zinc-blende InP (F-43m), S on P's site next to a vacancy of In, charge 0, spin 1, about Cs symmetry, nucleus: In with 4 P at 2.55 to 2.57 Å, 2.55 Å from the atom with the most spin, mean of 2 alike
functional: HSE06
remark: the ground state is unsure
net spin on the atom (in its Voronoi cell): 0.006 electrons
net s spin on the atom (in its PAW sphere): -0.004 electrons
net p spin on the atom (in its PAW sphere): -0.003 electrons
net d spin on the atom (in its PAW sphere): 0.010 electrons